Within r2SCAN meta-GGA, Ba2Rh3PtSn4 [P-4m2] is found to have a unscreened plasma energy of free electrons of 3.85 eV, a least unscreened plasma energy over polarisations of 1.90 eV, a lowest plasmon of 11.36 eV, a plasmonic quality −ε1/ε2 at 633 nm of 0.47, a sunlight absorbed by an opaque piece of 39 % and a daylight through a 10 nm film of 40 %.
MgNi2Ga5 [Immm] was studied in r2SCAN meta-GGA, where its unscreened plasma energy of free electrons equals 5.54 eV, its least unscreened plasma energy over polarisations equals 5.19 eV, its lowest plasmon equals 14.71 eV, its plasmonic quality −ε1/ε2 at 633 nm equals 0.25, its sunlight absorbed by an opaque piece equals 34 % and its daylight through a 10 nm film equals 21 %.
Within r2SCAN meta-GGA, CeCoGa [C2/m] is found to have a unscreened plasma energy of free electrons of 1.88 eV, a least unscreened plasma energy over polarisations of 1.74 eV, a lowest plasmon of 14.87 eV, a sunlight absorbed by an opaque piece of 48 %, a daylight through a 10 nm film of 21 % and a width of hyperbolic range of 0.00 eV.
Sr4AuBi2 [R-3m] was studied in r²SCAN+rVV10, where its unscreened plasma energy of free electrons equals 2.49 eV, its lowest plasmon equals 8.34 eV, its sunlight absorbed by an opaque piece equals 63 %, its daylight through a 10 nm film equals 41 %, its width of hyperbolic range equals 0.00 eV and its mean interband ε2 from 800 to 2500 nm equals 7.7.
Within r²SCAN+rVV10, Pd2ZrTe3 [P2_1/m] is found to have a unscreened plasma energy of free electrons of 2.52 eV, a least unscreened plasma energy over polarisations of 1.39 eV, a lowest plasmon of 16.62 eV, a sunlight absorbed by an opaque piece of 58 %, a daylight through a 10 nm film of 41 % and a width of hyperbolic range of 0.00 eV.
Within r2SCAN meta-GGA, MnFe8 [I4/mmm] is found to have a unscreened plasma energy of free electrons of 4.25 eV, a least unscreened plasma energy over polarisations of 4.03 eV, a lowest plasmon of 15.45 eV, a plasmonic quality −ε1/ε2 at 633 nm of 0.11, a sunlight absorbed by an opaque piece of 38 % and a daylight through a 10 nm film of 19 %.
MgNiRh2N [P4/mmm] was studied in r2SCAN meta-GGA, where its unscreened plasma energy of free electrons equals 3.81 eV, its least unscreened plasma energy over polarisations equals 3.71 eV, its lowest plasmon equals 13.28 eV, its plasmonic quality −ε1/ε2 at 633 nm equals 0.54, its sunlight absorbed by an opaque piece equals 39 % and its daylight through a 10 nm film equals 35 %.
Within r²SCAN+rVV10, Sc3In2Te6 [C2/m] is found to have a unscreened plasma energy of free electrons of 2.10 eV, a least unscreened plasma energy over polarisations of 1.86 eV, a lowest plasmon of 15.21 eV, a sunlight absorbed by an opaque piece of 63 %, a daylight through a 10 nm film of 30 % and a width of hyperbolic range of 0.00 eV.
Ti3Nb2B6 [Cmmm] was studied in r2SCAN meta-GGA, where its unscreened plasma energy of free electrons equals 4.21 eV, its least unscreened plasma energy over polarisations equals 3.07 eV, its lowest plasmon equals 9.57 eV, its sunlight absorbed by an opaque piece equals 47 %, its daylight through a 10 nm film equals 24 % and its width of hyperbolic range equals 0.00 eV.
AgZn2Al2 [R-3m] was studied in r2SCAN meta-GGA, where its unscreened plasma energy of free electrons equals 7.70 eV, its least unscreened plasma energy over polarisations equals 7.53 eV, its lowest plasmon equals 12.85 eV, its plasmonic quality −ε1/ε2 at 633 nm equals 1.6, its sunlight absorbed by an opaque piece equals 16 % and its daylight through a 10 nm film equals 11 %.
Within r2SCAN meta-GGA, Ti4As3 [I-43d] is found to have a unscreened plasma energy of free electrons of 2.58 eV, a lowest plasmon of 19.95 eV, a plasmonic quality −ε1/ε2 at 633 nm of 0.21, a sunlight absorbed by an opaque piece of 45 %, a daylight through a 10 nm film of 36 % and a mean interband ε2 from 800 to 2500 nm of 41.
Ti2PdPtCu2In2 [P-4m2] was studied in r2SCAN meta-GGA, where its unscreened plasma energy of free electrons equals 2.83 eV, its least unscreened plasma energy over polarisations equals 2.74 eV, its lowest plasmon equals 13.34 eV, its sunlight absorbed by an opaque piece equals 49 %, its daylight through a 10 nm film equals 32 % and its width of hyperbolic range equals 0.00 eV.
YPd2Au5 [Pbam] was studied in r2SCAN meta-GGA, where its unscreened plasma energy of free electrons equals 4.15 eV, its least unscreened plasma energy over polarisations equals 3.51 eV, its plasmonic quality −ε1/ε2 at 633 nm equals 0.27, its sunlight absorbed by an opaque piece equals 39 %, its daylight through a 10 nm film equals 28 % and its width of hyperbolic range equals 0.00 eV.
In3SnBi4 [C2/m] was studied in r²SCAN+rVV10, where its unscreened plasma energy of free electrons equals 5.74 eV, its least unscreened plasma energy over polarisations equals 4.57 eV, its lowest plasmon equals 12.86 eV, its plasmonic quality −ε1/ε2 at 633 nm equals 0.79, its sunlight absorbed by an opaque piece equals 22 % and its daylight through a 10 nm film equals 15 %.
Within r2SCAN meta-GGA, RhZnIn [Cmcm] is found to have a unscreened plasma energy of free electrons of 5.57 eV, a least unscreened plasma energy over polarisations of 3.82 eV, a lowest plasmon of 13.46 eV, a plasmonic quality −ε1/ε2 at 633 nm of 0.35, a sunlight absorbed by an opaque piece of 41 % and a daylight through a 10 nm film of 46 %.
TiNbSnN [P-6m2] was studied in r2SCAN meta-GGA, where its unscreened plasma energy of free electrons equals 5.15 eV, its least unscreened plasma energy over polarisations equals 3.50 eV, its lowest plasmon equals 16.26 eV, its plasmonic quality −ε1/ε2 at 633 nm equals 0.26, its sunlight absorbed by an opaque piece equals 39 % and its daylight through a 10 nm film equals 29 %.
ordered SrMg0.5Zn0.5Cu3 [C2/m] was studied in r2SCAN meta-GGA, where its unscreened plasma energy of free electrons equals 4.11 eV, its least unscreened plasma energy over polarisations equals 3.56 eV, its lowest plasmon equals 9.24 eV, its plasmonic quality −ε1/ε2 at 633 nm equals 1.1, its sunlight absorbed by an opaque piece equals 30 % and its daylight through a 10 nm film equals 38 %.
ScCoSi2 [Cmcm] was studied in r2SCAN meta-GGA, where its unscreened plasma energy of free electrons equals 3.28 eV, its least unscreened plasma energy over polarisations equals 3.01 eV, its lowest plasmon equals 18.78 eV, its sunlight absorbed by an opaque piece equals 49 %, its daylight through a 10 nm film equals 24 % and its width of hyperbolic range equals 0.00 eV.
CaInGa [P6_3mc] was studied in r2SCAN meta-GGA, where its unscreened plasma energy of free electrons equals 1.84 eV, its least unscreened plasma energy over polarisations equals 1.33 eV, its lowest plasmon equals 12.26 eV, its sunlight absorbed by an opaque piece equals 41 %, its daylight through a 10 nm film equals 9 % and its width of hyperbolic range equals 0.00 eV.
Within r2SCAN meta-GGA, Ni5SnSi [P4/mmm] is found to have a unscreened plasma energy of free electrons of 2.85 eV, a least unscreened plasma energy over polarisations of 2.70 eV, a lowest plasmon of 16.59 eV, a plasmonic quality −ε1/ε2 at 633 nm of 0.62, a sunlight absorbed by an opaque piece of 36 % and a daylight through a 10 nm film of 30 %.
La2Ru [Pnma] was studied in r2SCAN meta-GGA, where its unscreened plasma energy of free electrons equals 2.59 eV, its least unscreened plasma energy over polarisations equals 2.51 eV, its lowest plasmon equals 10.69 eV, its sunlight absorbed by an opaque piece equals 46 %, its daylight through a 10 nm film equals 20 % and its width of hyperbolic range equals 0.00 eV.
Within r²SCAN+rVV10, Ba2C2At [C2/c] is found to have a unscreened plasma energy of free electrons of 2.27 eV, a least unscreened plasma energy over polarisations of 1.28 eV, a lowest plasmon of 1.85 eV, a width of clear window above plasmon of 2.16 eV, a sunlight absorbed by an opaque piece of 73 % and a daylight through a 10 nm film of 81 %.
Within r2SCAN meta-GGA, HfNbMo2 [P4/mmm] is found to have a unscreened plasma energy of free electrons of 7.22 eV, a least unscreened plasma energy over polarisations of 7.10 eV, a lowest plasmon of 12.58 eV, a plasmonic quality −ε1/ε2 at 633 nm of 0.34, a sunlight absorbed by an opaque piece of 32 % and a daylight through a 10 nm film of 28 %.
IrPtP [P21/c] was studied in r2SCAN meta-GGA, where its unscreened plasma energy of free electrons equals 2.59 eV, its least unscreened plasma energy over polarisations equals 2.47 eV, its sunlight absorbed by an opaque piece equals 42 %, its daylight through a 10 nm film equals 15 %, its width of hyperbolic range equals 0.00 eV and its mean interband ε2 from 800 to 2500 nm equals 36.
Pd2CuGa8 [C2/m] was studied in r2SCAN meta-GGA, where its unscreened plasma energy of free electrons equals 5.32 eV, its least unscreened plasma energy over polarisations equals 4.13 eV, its lowest plasmon equals 14.19 eV, its plasmonic quality −ε1/ε2 at 633 nm equals 0.40, its sunlight absorbed by an opaque piece equals 29 % and its daylight through a 10 nm film equals 14 %.
WRu2 [C2/m] was studied in r2SCAN meta-GGA, where its unscreened plasma energy of free electrons equals 5.50 eV, its least unscreened plasma energy over polarisations equals 4.60 eV, its lowest plasmon equals 10.82 eV, its sunlight absorbed by an opaque piece equals 33 %, its daylight through a 10 nm film equals 9 % and its width of hyperbolic range equals 0.00 eV.
Within r2SCAN meta-GGA, Y2MgRh4Si3 [P-4m2] is found to have a unscreened plasma energy of free electrons of 3.90 eV, a least unscreened plasma energy over polarisations of 3.46 eV, a lowest plasmon of 17.47 eV, a plasmonic quality −ε1/ε2 at 633 nm of 0.00, a sunlight absorbed by an opaque piece of 41 % and a daylight through a 10 nm film of 27 %.
Within r2SCAN meta-GGA, Cu3GaGe [Pmmn] is found to have a unscreened plasma energy of free electrons of 6.74 eV, a least unscreened plasma energy over polarisations of 5.93 eV, a lowest plasmon of 15.19 eV, a plasmonic quality −ε1/ε2 at 633 nm of 0.83, a sunlight absorbed by an opaque piece of 26 % and a daylight through a 10 nm film of 19 %.
CaAuSi [Imm2] was studied in r2SCAN meta-GGA, where its unscreened plasma energy of free electrons equals 3.74 eV, its least unscreened plasma energy over polarisations equals 3.53 eV, its lowest plasmon equals 13.19 eV, its sunlight absorbed by an opaque piece equals 54 %, its daylight through a 10 nm film equals 27 % and its width of hyperbolic range equals 0.00 eV.
Within r2SCAN meta-GGA, Pt2SbAs [P3m1] is found to have a unscreened plasma energy of free electrons of 6.41 eV, a least unscreened plasma energy over polarisations of 5.11 eV, a lowest plasmon of 14.63 eV, a plasmonic quality −ε1/ε2 at 633 nm of 0.14, a sunlight absorbed by an opaque piece of 33 % and a daylight through a 10 nm film of 20 %.
Within r2SCAN meta-GGA, Mg7InSn2 [I4/mmm] is found to have a unscreened plasma energy of free electrons of 3.44 eV, a least unscreened plasma energy over polarisations of 2.38 eV, a lowest plasmon of 11.87 eV, a sunlight absorbed by an opaque piece of 41 %, a daylight through a 10 nm film of 9 % and a width of hyperbolic range of 0.00 eV.
Cu2SnP [Pmmn] was studied in r2SCAN meta-GGA, where its unscreened plasma energy of free electrons equals 6.30 eV, its least unscreened plasma energy over polarisations equals 5.77 eV, its lowest plasmon equals 16.44 eV, its plasmonic quality −ε1/ε2 at 633 nm equals 0.89, its sunlight absorbed by an opaque piece equals 25 % and its daylight through a 10 nm film equals 20 %.